Calculated properties

[LDA] HfTi4Mo3Si8 (space group #25), In substituting for Si (site 2 of 4), 1 in every 16 substituted (remark: doubtful: it includes the strain energy of another functional's geometry): substitution energy = 1.27 eV
[r2SCAN+rVV10] GeO (space group Imm2), sheet, 2 layers: VBM depth below vacuum = 5.98 eV
[HSE06] La3YGa4 (space group #123), neutral Y-site vacancy, 32-atom supercell, elemental reference states (remark: doubtful: it includes the strain energy of another functional's geometry): formation energy = 2.38 eV
[WC] Cu2Ti3O8 (space group #12), neutral Ti-site vacancy (site 2 of 2), 26-atom supercell, elemental reference states (remark: not the ground state; doubtful: it includes the strain energy of another functional's geometry): formation energy = 12.68 eV
[HSE06] (010)-oriented BaSr4Ca8 surface (space group #12), 8.5 Å thick film (remark: doubtful: it includes the strain energy of another functional's geometry): specific surface energy = 0.39 J/m^2
[PBEsol+D3(BJ)] ZnBi2O4 (space group #12): theoretical VBM–CBM gap = 1.86 eV
[BEEF-vdW] Cu2NiZnTe4 (space group #121): DOS near EF (about ±0.4 eV) = 0.709 states/eV per atom
[AM05] YAg7Al5 (space group #5): DOS near EF (about ±0.4 eV) = 0.293 states/eV per atom